Calculations on an O atom (bonded to 2 Ga and 1 Zn at 1.85 to 1.95 Å) in a-GaZnO (Ga:Zn = 5:1) (quenched structure 8, no defects) with r²SCAN with semicore states (remark: such values missed their lab check; a learned potential made the glass; the sign means little, as η is near 1) yield an oxygen-17 quadrupolar coupling C_Q of -3.42 MHz.
With r²SCAN with semicore states, we obtain for an O atom (bonded to 4 In at 2.10 to 2.50 Å) in a-InGaO (In:Ga = 1:2) (quenched structure 6, no defects) (remark: such values missed their lab check; a learned potential made the glass) an oxygen-17 quadrupolar coupling C_Q of 3.09 MHz.
With LAK on r²SCAN geometries, we obtain for an O atom (bonded to 3 In and 1 Ga at 1.97 to 2.22 Å) in a-InGaO (In:Ga = 2:1) (quenched structure 3, no defects) (remark: such values missed their lab check; a learned potential made the glass) an oxygen-17 quadrupolar coupling C_Q of 1.61 MHz.
With r²SCAN with semicore states, we obtain for an O atom (bonded to 1 Ga and 3 Zn at 1.88 to 2.14 Å) in a-GaZnO (Ga:Zn = 1:1) (quenched structure 7, no defects) (remark: such values missed their lab check; a learned potential made the glass; the sign means little, as η is near 1) an oxygen-17 quadrupolar coupling C_Q of 1.69 MHz.
With LAK on r²SCAN geometries, we obtain for an O atom (bonded to 2 Ga and 1 Zn; 2.95 Å from the defect) at an O vacancy (charge +2; the missing O was bonded to 3 Ga; nearest metals Ga at 2.3 Å, Ga at 2.4 Å, Ga at 2.7 Å, Zn at 2.9 Å and Ga at 3.1 Å) in amorphous Ga-Zn oxide (Ga:Zn = 2:1) (remark: such values missed their lab check; a learned potential made the glass; includes a lasting rearrangement of the glass) an oxygen-17 quadrupolar coupling C_Q of 5.03 MHz.
With DFT (r2SCAN), we obtain for an O atom (bonded to 3 Ga; 2.75 Å from the defect) at interstitial H (charge -1; as H on metal; nearest metals Ga at 1.5 Å, Ga at 2.2 Å, Ga at 2.6 Å, Ga at 3.2 Å and Ga at 3.3 Å) in a-InGaO (In:Ga = 1:5) (remark: such values missed their lab check; a learned potential made the glass; usually not the lowest form at this charge) an oxygen-17 quadrupolar coupling C_Q of 2.91 MHz and an asymmetry parameter η of the electric field gradient tensor of 0.50.